[r²SCAN on HSE06 geometries] diamond-cubic germanium, substitutional C dopant adjacent to a substitutional N dopant, at the measured lattice, charge -2, spin 1/2, about C1 symmetry, nucleus: Ge with 4 Ge at 2.45 to 2.48 Å, 4.32 Å from the atom with the most spin (remark: probably depends on the cell's size; the isotropic part lacks core polarization): a_iso(⁷³Ge) = -8.64 MHz, anisotropic ⁷³Ge hyperfine coupling constant b (A∥ = a + 2b) = -2.17 MHz